Computed values

We ran PET-OMat-S (machine-learned potential) on Pb3CdS4 (lead cadmium sulfide) in R-3m, #166 and found that its lowest ω_opt(Γ) (< 0 if imaginary) is 35.96 cm^-1.